Computed values

compound	symmetry	case	functional	remark	result
HfTiSi2O8	I-4m2	+2.4% biaxial strain in the (001) plane, other dimensions held	DFT (PBE)	doubtful	elastic strain energy 14.31 meV atom⁻¹
orthorhombic Ti₂SiGeO₈	Imm2, No. 44	-2% (001) biaxial strain	rigid-ion Morse (force field)	-	elastic strain energy 11.20 meV atom⁻¹; mean in-plane stress σ∥ (positive = tensile) -9.673 GPa